Calculated properties

Compound; System; Theory; Remark; Result
amorphous HfO2 on amorphous In2O3; "O vacancy with 2 La in place of 2 Hf beside it (charge 0; 1.6 Å into the amorphous HfO2 from the interface; nearest its centre are La at 1.7 Å, La at 1.7 Å and O at 2.0 Å) in a stack"; PBEsol on HSE06 geometries; "atoms' shifts narrowly missed their lab check; one small model of the interface; includes a wider rearrangement of the stack"; "defect-induced initial-state O 1s core-level shift for one atom 2.0 Å from the defect center -0.45 eV; defect-induced initial-state O 1s core-level shift for one atom 2.2 Å from the defect center 0.15 eV; defect-induced initial-state O 1s core-level shift for one atom 2.7 Å from the defect center -0.06 eV; defect-induced initial-state O 1s core-level shift for one atom 2.9 Å from the defect center -0.14 eV; defect-induced initial-state O 1s core-level shift for one atom 3.0 Å from the defect center 0.23 eV; defect-induced initial-state O 1s core-level shift for one atom 3.1 Å from the defect center 0.72 eV"
all-amorphous HfO2-on-In3GaZn2O8 stack; "O vacancy with added 2 H (charge +4; 2.1 Å into the amorphous In3GaZn2O8 from the interface; nearest its centre are H at 1.5 Å, H at 1.6 Å and O at 1.9 Å) in a stack"; PBEsol on HSE06 geometries; "atoms' shifts narrowly missed their lab check; one small model of the interface; includes a wider rearrangement of the stack; the passivant doesn't stay bonded at the defect"; "defect-induced initial-state O 1s core-level shift for one atom 1.9 Å from the defect center 2.26 eV; defect-induced initial-state O 1s core-level shift for one atom 2.0 Å from the defect center 1.88 eV; defect-induced initial-state O 1s core-level shift for one atom 2.2 Å from the defect center 0.75 eV; defect-induced initial-state In 3d core-level shift for one atom 2.2 Å from the defect center 1.19 eV; defect-induced initial-state In 3d core-level shift for one atom 2.4 Å from the defect center 1.25 eV; defect-induced initial-state O 1s core-level shift for one atom 2.5 Å from the defect center 1.03 eV"
amorphous Al2O3 on amorphous InGaZn4O7; "N on O's site with added H (charge +5; spin moment 1 μB; 6.7 Å into the amorphous InGaZn4O7 from the interface; nearest its centre are H at 1.0 Å, N at 1.0 Å and O at 1.6 Å) in a stack"; PBEsol on HSE06 geometries; "atoms' shifts narrowly missed their lab check; one small model of the interface; includes a wider rearrangement of the stack; an unsure alignment; atoms move off their sites"; "defect-induced initial-state O 1s core-level shift for one atom 1.6 Å from the defect center 2.72 eV; defect-induced initial-state O 1s core-level shift for one atom 1.7 Å from the defect center 1.74 eV; defect-induced initial-state O 1s core-level shift for one atom 1.8 Å from the defect center 2.96 eV; initial-state contribution to the defect-induced Zn 2p binding-energy shift ΔE_B of an individual atom 2.7 Å from the defect center (algebraically lower of 2 distinct shifts at that distance) 1.01 eV; defect-induced chemical shift of the zinc 2p binding energy (initial state, one atom, higher-valued of 2 environments at 2.7 Å from the defect centre) 1.19 eV; defect-induced initial-state O 1s core-level shift for one atom 2.8 Å from the defect center 0.24 eV"
SiO2 film on the Si(001) substrate; "Si dangling bond (backed by two Si and one O) with P in place of the Si (charge 0; 1.1 Å into the Si from the interface; nearest its centre are P at 0.0 Å, O at 1.6 Å and Si at 2.3 Å) in a stack"; PBEsol on HSE06 geometries; "atoms' shifts narrowly missed their lab check; one small model of the interface"; "defect-induced initial-state O 1s core-level shift for one atom 1.6 Å from the defect center 0.43 eV; defect-induced initial-state Si 2p binding-energy shift averaged over 2 atoms 2.3 Å from the defect center 0.28 eV; defect-induced initial-state Si 2p core-level shift for one atom 3.2 Å from the defect center 0.12 eV; defect-induced initial-state Si 2p core-level shift for one atom 3.7 Å from the defect center 0.02 eV; defect-induced initial-state O 1s core-level shift for one atom 3.7 Å from the defect center -0.01 eV; defect-induced Si 2p XPS binding energy shift in the initial-state approximation, averaged over the 2 atoms forming the lower-valued of 2 sets located 3.8 Å from the center of the defect -0.03 eV"
amorphous SiO2 on an amorphous InGaZnO4 substrate (structural model 2); "O vacancy with added 2 F (charge 0; 5.3 Å into the amorphous SiO2 from the interface; nearest its centre are O at 1.4 Å, Si at 1.9 Å and O at 2.0 Å) in a stack"; PBEsol on HSE06 geometries; "atoms' shifts narrowly missed their lab check; one small model of the interface"; "defect-induced initial-state O 1s core-level shift for one atom 1.4 Å from the defect center 0.26 eV; defect-induced initial-state Si 2p core-level shift for one atom 1.9 Å from the defect center 0.18 eV; defect-induced initial-state O 1s core-level shift for one atom 2.0 Å from the defect center 0.14 eV; defect-induced initial-state Si 2p core-level shift for one atom 2.2 Å from the defect center 0.11 eV; defect-induced initial-state O 1s core-level shift for one atom 2.3 Å from the defect center 0.35 eV; defect-induced initial-state O 1s core-level shift for one atom 2.6 Å from the defect center 0.20 eV"
HfO2/SiO2 on Si(110); "O vacancy (charge 0; 3.5 Å into the amorphous HfO2 from the SiO2/HfO2 interface nearest the channel's upper face; nearest its centre are Hf at 2.0 Å, Hf at 2.1 Å and O at 2.1 Å) in a stack"; PBEsol on HSE06 geometries; "atoms' shifts narrowly missed their lab check; one small model of the interface"; "initial-state contribution to the defect-induced O 1s binding-energy shift ΔE_B of an individual atom 2.9 Å from the defect center (algebraically lower of 2 distinct shifts at that distance) -0.08 eV; defect-induced chemical shift of the oxygen 1s binding energy (initial state, one atom, higher-valued of 2 environments at 2.9 Å from the defect centre) -0.02 eV; defect-induced initial-state O 1s core-level shift for one atom 3.0 Å from the defect center -0.05 eV; defect-induced initial-state O 1s binding-energy shift averaged over 2 atoms 3.1 Å from the defect center 0.01 eV; defect-induced initial-state Hf 4f core-level shift for one atom 3.3 Å from the defect center -0.01 eV; defect-induced initial-state O 1s core-level shift for one atom 3.3 Å from the defect center -0.03 eV"
all-amorphous Hf0.5Zr0.5O2-on-SiO2 stack; "interstitial H (charge -1; 2.5 Å into the amorphous SiO2 from the interface; nearest its centre are H at 0.0 Å, Si at 1.4 Å and O at 2.3 Å) in a stack"; PBEsol on HSE06 geometries; "atoms' shifts narrowly missed their lab check; one small model of the interface"; "defect-induced initial-state O 1s core-level shift for one atom 2.7 Å from the defect center -0.18 eV; defect-induced initial-state O 1s core-level shift for one atom 3.0 Å from the defect center 0.12 eV; defect-induced initial-state Si 2p core-level shift for one atom 3.1 Å from the defect center -0.26 eV; defect-induced initial-state Hf 4f core-level shift for one atom 3.2 Å from the defect center -0.51 eV; defect-induced initial-state Si 2p core-level shift for one atom 3.2 Å from the defect center -0.04 eV; defect-induced initial-state O 1s core-level shift for one atom 3.2 Å from the defect center -0.28 eV"
Al2O3 on GaN(0001); "O vacancy with added 2 F (charge 0; 0.7 Å into the amorphous Al2O3 from the interface at the Ga face (0001) of GaN; nearest its centre are F at 0.9 Å, F at 1.4 Å and Ga at 1.8 Å) in a stack"; PBEsol on HSE06 geometries; "atoms' shifts narrowly missed their lab check; one small model of the interface; the glass has partly ordered"; "defect-induced initial-state O 1s core-level shift for one atom 3.3 Å from the defect center -0.08 eV; initial-state contribution to the defect-induced O 1s binding-energy shift ΔE_B of an individual atom 3.5 Å from the defect center (algebraically lower of 2 distinct shifts at that distance) -0.28 eV; defect-induced chemical shift of the oxygen 1s binding energy (initial state, one atom, higher-valued of 2 environments at 3.5 Å from the defect centre) -0.10 eV; defect-induced initial-state Ga 2p core-level shift for one atom 3.5 Å from the defect center -0.06 eV; defect-induced initial-state Ga 2p core-level shift for one atom 3.9 Å from the defect center -0.02 eV; defect-induced initial-state O 1s core-level shift for one atom 3.9 Å from the defect center 0.03 eV"
Hf0.5Zr0.5O2/SiO2/Si(001); "O vacancy (charge +2; 0.9 Å into the amorphous Hf0.5Zr0.5O2 from the SiO2/Hf0.5Zr0.5O2 interface nearest the channel's lower face; nearest its centre are O at 2.1 Å, Zr at 2.2 Å and O at 2.3 Å) in a stack"; PBEsol on HSE06 geometries; "atoms' shifts narrowly missed their lab check; one small model of the interface; includes a wider rearrangement of the stack; atoms move off their sites"; "defect-induced initial-state O 1s core-level shift for one atom 3.7 Å from the defect center -0.07 eV; initial-state contribution to the defect-induced O 1s binding-energy shift ΔE_B of an individual atom 3.8 Å from the defect center (algebraically lower of 2 distinct shifts at that distance) -0.06 eV; defect-induced chemical shift of the oxygen 1s binding energy (initial state, one atom, higher-valued of 2 environments at 3.8 Å from the defect centre) 0.08 eV; defect-induced initial-state Hf 4f core-level shift for one atom 3.8 Å from the defect center 0.01 eV"
metal-insulator-metal stack (amorphous Ta2O5, TiN(001) electrodes, O excess of 5.2 atoms/nm²); "interstitial H (2.4 Å into the amorphous Ta2O5 from the electrode's outer plane; nearest its centre are H at 0.0 Å, O at 1.0 Å and O at 2.3 Å) in a stack"; PBEsol on r2SCAN geometries; "atoms' shifts narrowly missed their lab check; one small model of the interface"; "defect-induced initial-state O 1s core-level shift for one atom 1.0 Å from the defect center 0.58 eV; defect-induced initial-state O 1s core-level shift for one atom 2.3 Å from the defect center 0.05 eV; defect-induced initial-state O 1s core-level shift for one atom 2.5 Å from the defect center 0.07 eV; defect-induced initial-state Ti 2p core-level shift for one atom 2.6 Å from the defect center 0.05 eV; defect-induced initial-state Ta 4f core-level shift for one atom 2.6 Å from the defect center 0.09 eV; defect-induced initial-state N 1s core-level shift for one atom 2.9 Å from the defect center 0.08 eV"
m-HfO2(001)/a-SiO2 heterostructure; "Y on Hf's site (charge -1; 0.9 Å into the monoclinic HfO2 from the interface; nearest its centre are Y at 0.0 Å, O at 2.1 Å and O at 2.2 Å) in a stack"; PBEsol on HSE06 geometries; "atoms' shifts narrowly missed their lab check; one small model of the interface"; "defect-induced initial-state O 1s core-level shift for one atom 2.1 Å from the defect center -0.87 eV; initial-state contribution to the defect-induced O 1s binding-energy shift ΔE_B of an individual atom 2.2 Å from the defect center (algebraically lower of 2 distinct shifts at that distance) -0.65 eV; defect-induced chemical shift of the oxygen 1s binding energy (initial state, one atom, higher-valued of 2 environments at 2.2 Å from the defect centre) -0.37 eV; defect-induced initial-state O 1s core-level shift for one atom 2.3 Å from the defect center -0.58 eV; defect-induced initial-state O 1s core-level shift for one atom 2.5 Å from the defect center -0.45 eV; defect-induced initial-state O 1s core-level shift for one atom 2.9 Å from the defect center -0.57 eV"
SiO2 on (110)-oriented Si0.75Ge0.25 strained to match the silicon lattice; "Si dangling bond (backed by two O and one Si) with added F (charge 0; 1.7 Å into the amorphous SiO2 from the interface; nearest its centre are F at 0.8 Å, Si at 0.8 Å and O at 2.0 Å) in a stack"; PBEsol on HSE06 geometries; "atoms' shifts narrowly missed their lab check; one small model of the interface"; "defect-induced initial-state O 1s core-level shift for one atom 4.2 Å from the defect center 0.04 eV; defect-induced initial-state O 1s core-level shift for one atom 4.3 Å from the defect center -0.04 eV; defect-induced initial-state O 1s core-level shift for one atom 4.4 Å from the defect center 0.01 eV; defect-induced initial-state Si 2p core-level shift for one atom 4.4 Å from the defect center -0.04 eV"
HfO2 film on the Si(001) substrate; "Si dangling bond (backed by two Si and one O) with P in place of the Si (charge 0; 0.4 Å into the Si from the interface; nearest its centre are P at 0.0 Å, O at 1.7 Å and Si at 2.3 Å) in a stack"; PBEsol on HSE06 geometries; "atoms' shifts narrowly missed their lab check; one small model of the interface"; "defect-induced initial-state O 1s core-level shift for one atom 1.7 Å from the defect center 0.35 eV; defect-induced initial-state Si 2p binding-energy shift averaged over 2 atoms 2.3 Å from the defect center 0.29 eV; defect-induced initial-state Si 2p core-level shift for one atom 3.2 Å from the defect center 0.07 eV; defect-induced initial-state O 1s core-level shift for one atom 3.4 Å from the defect center -0.01 eV; defect-induced initial-state O 1s core-level shift for one atom 3.6 Å from the defect center 0.00 eV; defect-induced initial-state Si 2p core-level shift for one atom 3.7 Å from the defect center 0.02 eV"
SiO2 on the polar faces of Al0.25Ga0.75N; "N dangling bond (backed by two Al and one Ga) (charge 0; spin moment 1 μB; 1.0 Å into the Al0.25Ga0.75N from the interface at the N face (000-1) of Al0.25Ga0.75N; nearest its centre are N at 0.0 Å, Al at 1.9 Å and Al at 1.9 Å) in a stack"; PBEsol on HSE06 geometries; "atoms' shifts narrowly missed their lab check; one small model of the interface"; "defect-induced initial-state O 1s core-level shift for one atom 3.0 Å from the defect center 0.01 eV; defect-induced initial-state N 1s core-level shift for one atom 3.1 Å from the defect center -0.06 eV; defect-induced initial-state N 1s binding-energy shift averaged over 3 atoms 3.2 Å from the defect center -0.07 eV; defect-induced initial-state N 1s binding-energy shift averaged over 2 atoms 3.3 Å from the defect center -0.01 eV; defect-induced initial-state O 1s core-level shift for one atom 3.5 Å from the defect center -0.07 eV"
SiO2/4H-SiC stack with (0001) and (000-1) interfaces; "Si dangling bond (backed by three O) with As in place of the Si (charge 0; 4.7 Å into the amorphous SiO2 from the interface at the Si face (0001) of 4H-SiC; nearest its centre are As at 0.0 Å, O at 1.7 Å and O at 1.8 Å) in a stack"; PBEsol on HSE06 geometries; "atoms' shifts narrowly missed their lab check; one small model of the interface"; "defect-induced initial-state O 1s core-level shift for one atom 1.7 Å from the defect center 0.18 eV; initial-state contribution to the defect-induced O 1s binding-energy shift ΔE_B of an individual atom 1.8 Å from the defect center (algebraically lower of 2 distinct shifts at that distance) -0.02 eV; defect-induced chemical shift of the oxygen 1s binding energy (initial state, one atom, higher-valued of 2 environments at 1.8 Å from the defect centre) 0.10 eV; defect-induced initial-state O 1s core-level shift for one atom 2.7 Å from the defect center 0.09 eV; defect-induced initial-state Si 2p core-level shift for one atom 2.9 Å from the defect center -0.05 eV; defect-induced initial-state Si 2p core-level shift for one atom 3.0 Å from the defect center -0.04 eV"
TaN–monoclinic HfO2–TaN junction with all three layers (001)-oriented; "Al on Hf's site (3.2 Å into the monoclinic HfO2(001) from the electrode's outer plane; nearest its centre are Al at 0.0 Å, O at 1.8 Å and O at 1.8 Å) in a stack"; PBEsol on r2SCAN geometries; "atoms' shifts narrowly missed their lab check; one small model of the interface; the stack has a lower, rebuilt form; includes a wider rearrangement of the stack; atoms move off their sites"; "defect-induced initial-state O 1s core-level shift for one atom 3.5 Å from the defect center 0.20 eV; defect-induced initial-state Ta 4f core-level shift for one atom 3.6 Å from the defect center -0.07 eV; defect-induced initial-state N 1s core-level shift for one atom 3.7 Å from the defect center 0.03 eV; defect-induced initial-state O 1s core-level shift for one atom 3.7 Å from the defect center -0.40 eV"
amorphous HfO2 on amorphous Al2O3; "interstitial H (charge -1; 3.5 Å into the amorphous HfO2 from the interface; nearest its centre are H at 0.0 Å, Hf at 1.9 Å and Hf at 2.0 Å) in a stack"; PBEsol on HSE06 geometries; "atoms' shifts narrowly missed their lab check; one small model of the interface; includes a wider rearrangement of the stack"; "initial-state contribution to the defect-induced O 1s binding-energy shift ΔE_B of an individual atom 3.6 Å from the defect center (algebraically lower of 2 distinct shifts at that distance) -0.24 eV; defect-induced chemical shift of the oxygen 1s binding energy (initial state, one atom, higher-valued of 2 environments at 3.6 Å from the defect centre) -0.18 eV; defect-induced initial-state O 1s core-level shift for one atom 3.7 Å from the defect center -0.35 eV; defect-induced initial-state Hf 4f core-level shift for one atom 3.8 Å from the defect center -0.18 eV"